Calculated properties

We ran PET-MAD-S 1.6+D3(BJ) (machine-learned potential) on Cs2TeN2 (R-3m) (remark: without LO-TO splitting) and found that its maximum zone-center phonon frequency (no LO-TO splitting) is 2357 1/cm.

When Y3AlGeO8 (Cm) is calculated with MACE-MPA-0+D3(BJ) (machine-learned potential), the lowest optical phonon frequency at Γ (imaginary shown as negative) is -125.8 1/cm.

We ran MS-B86bl on ScAg2GaS4 (I-4) and found that its V/N is 23 Å³ per atom.

When RhCu2Al4 (Cmmm) is calculated with PET-OMAD-S (machine-learned potential), the G_VRH is 74.86 GPa, the Young's modulus (Voigt–Reuss–Hill average) is 187.4 GPa, the Poisson's ratio from the Hill-averaged bulk and shear moduli is 0.252, the longitudinal sound velocity v_l (polycrystalline) is 6.312 km/s, the polycrystalline transverse sound velocity is 3.635 km/s and the elastic-constant Debye temperature T_D is 496.9 K.